Compound	Case	Functional	Remark	¹⁷O C_Q [MHz]
a-In–Ga–Zn–O with cation ratio In:Ga:Zn = 2:3:1	O atom (bonded to 1 In and 2 Ga at 1.90 to 2.14 Å), quenched structure 4, no defects	HSE06 on r2SCAN geometries	such values missed their lab check; a learned potential made the glass	5.89
a-In–Ga–Zn–O with cation ratio In:Ga:Zn = 3:2:1	O atom (bonded to 2 In and 2 Ga; 3.44 Å from the defect) at an O vacancy (charge 0; the missing O was bonded to 2 In, 1 Ga and 1 Zn; nearest metals Zn at 1.5 Å, Ga at 1.7 Å, In at 2.2 Å, In at 2.7 Å and In at 3.2 Å)	HSE06 on r2SCAN geometries	such values missed their lab check; a learned potential made the glass	3.35
a-InGaO (In:Ga = 1:5)	O atom (bonded to 3 Ga; 3.24 Å from the defect) at an O vacancy (charge +2; the missing O was bonded to 3 Ga; nearest metals Ga at 1.6 Å, Ga at 2.4 Å, Ga at 3.1 Å, In at 3.3 Å and Ga at 3.6 Å)	HSE06 on r2SCAN geometries	such values missed their lab check; a learned potential made the glass; includes a lasting rearrangement of the glass	6.63
a-In–Ga–Zn–O with cation ratio In:Ga:Zn = 1:4:1	O atom (bonded to 3 Ga; to 3 Ga and 1 Zn without the defect; 2.41 Å from the defect) at interstitial H (charge +1; as a hydroxyl; nearest metals Ga at 2.4 Å, Ga at 2.4 Å, Zn at 2.4 Å, Ga at 2.8 Å and Zn at 3.1 Å)	HSE06 on r2SCAN geometries	such values missed their lab check; a learned potential made the glass	4.17